DFT results

θ-TaN(0001), with a full layer of NH in the places of the next N, Cl atom (in Cl3Ta; bonded to Ta; accepting an H bond from N; Cl-Ta 2.39 Å; one of 2 alike) of the adsorbed product of the step N-TaCl4* + H → N-TaCl3* + HCl (earlier: TaCl5 binds at N-H and loses Cl as HCl), coverage 1.12 per nm² by PBEsol ΔSCF on r2SCAN+rVV10 geometries (remark: not checked against measurements; an idealized termination; the program warned about the relaxation's electronic state; the slab is probably too thin, so it may be 0.4 eV off; the product may have lower forms) -> ΔE<sub>B</sub>(Cl 2p3/2) + Φ(adsorbate-free surface), relative to the average over 5 Cl bonded to Ta in gaseous TaCl<sub>5</sub> -5.04 eV